With DFT-LDA, we obtain for Y4AsPSe2 (P2/m, #10) a density of states within about 0.4 eV of the Fermi level of 0.331 states/eV per atom.

With DFT (PBEsol), we obtain for the Pd_Co defect (site 1 of 5) in IrCo9 (P-6m2, #187) (3.7% Pd substitution) a density of states within about 0.4 eV of the Fermi level of 1.051 states/eV per atom, a spin polarisation near the Fermi level of -35.11 %, a net spin moment of the cell of 42.52 μB and a largest spin moment on one atom of 1.718 μB.

Calculations on Mg4SbAsN (Cmcm, #63) with vdW-DF3-opt2 yield a density of states within about 0.4 eV of the Fermi level of 0.432 states/eV per atom.

Calculations on the Ge_C defect (site 2 of 6) in Ta3TiV2C6 (P3m1, #156) (1 of 24 replaced) with DFT (PBEsol) yield a density of states within about 0.4 eV of the Fermi level of 0.389 states/eV per atom.

With r2SCAN+D3(BJ)-ATM, we obtain for Ca2Mg25Sc18Ru9 (Cmmm, #65) (intermediate pair configuration) a density of states within about 0.4 eV of the Fermi level of 0.430 states/eV per atom.

With rev-vdW-DF2, we obtain for Ti10PtSb5 (I422, #97) a density of states within about 0.4 eV of the Fermi level of 0.964 states/eV per atom.

With vdW-DF2, we obtain for the Si_Al defect (site 1 of 4) in Ga4Al4N7As (Cm, #8) (1 of 8 replaced) a density of states within about 0.4 eV of the Fermi level of 0.097 states/eV per atom.

Calculations on Al substituting for Ge (5-fold site) in Y2CoNi4Ge3 (P-4m2) (1 in 9) with r2SCAN+rVV10 yield a density of states within about 0.4 eV of the Fermi level of 0.605 states/eV per atom, a spin polarisation near the Fermi level of -16.59 %, a net spin moment of the cell of 8.963 μB and a largest spin moment on one atom of 1.982 μB.

Calculations on the v_Sb^× defect in Hf3Zr3CoSb2 (P-62m, #189) (27-atom supercell) with HSE06 hybrid DFT yield a density of states within about 0.4 eV of the Fermi level of 0.652 states/eV per atom.

Calculations on CuAg3Bi2O8 (P-1, #2) with r2SCAN meta-GGA yield a density of states within about 0.4 eV of the Fermi level of 0.365 states/eV per atom and an energy of mixing from Cu2BiO4 and Ag2BiO4 in the I41/a structure of 3.640 meV/atom.

Calculations on the v_Cu^× defect (site 1 of 2) in TiCu6Al6 (C2/m, #12) (26-atom supercell) with HSE06 hybrid DFT yield a density of states within about 0.4 eV of the Fermi level of 0.275 states/eV per atom.

With TM, we obtain for Pd2Ge (P31m) a density of states within about 0.4 eV of the Fermi level of 0.239 states/eV per atom.

With HSE06 hybrid DFT, we obtain for Mo3GaB3 (Imm2, #44) a density of states within about 0.4 eV of the Fermi level of 0.282 states/eV per atom.

With r2SCAN meta-GGA, we obtain for Mo2Mn3Co (R-3m, #166) a density of states within about 0.4 eV of the Fermi level of 1.113 states/eV per atom, a shear modulus (Hill average) of 139.7 GPa, a Young's modulus (Hill average) of 363.0 GPa, an elastic constant C11 of 511.5 GPa, an elastic constant C12 of 214.2 GPa and an elastic constant C13 of 192.9 GPa.

With r2SCAN+SOC, we obtain for the Zn_Si defect in Y2PtSi3 (P6/mmm, #191) (1 of 12 replaced) a density of states within about 0.4 eV of the Fermi level of 0.350 states/eV per atom.

Calculations on the N_C defect in Hf2ZrC2 (R-3m, #166) (1 of 14 replaced) with HSEsol yield a density of states within about 0.4 eV of the Fermi level of 0.378 states/eV per atom.